Calculated properties

- Co3Ge [Pm-3m, cubic]: HSE06 lowest zone-center optical phonon frequency (negative if imaginary) 178.8 cm-1
- Ti4MoCu3 [P4/mmm]: MACE-MPA-0 (machine-learned potential) elastic stiffness coefficient c44 55.00 GPa, ν_VRH 0.342, isotropic aggregate VP 5.302 km/s, transverse acoustic velocity vT in polycrystalline form 2.598 km/s, θD from elastic constants 352.9 K